Calculated properties

formula & case & theory & remark & mean O 1s ΔBE (initial state, same atoms, defective minus defect-free) [eV] \\
\hline
InGaZnO4 (amorphous, low density, 5.24 g/cm³) & 9 O atoms (those within 4 Å of the defect) at interstitial H (charge -1; as H on metal; nearest metals Zn at 1.6 Å, In at 2.0 Å, Ga at 2.9 Å, Ga at 3.1 Å and In at 3.3 Å) & r²SCAN & not checked against measurements; a learned potential made the glass; usually not the lowest form at this charge; without the cell's charged background, about 0.2 eV higher per unit of positive charge & -0.27 \\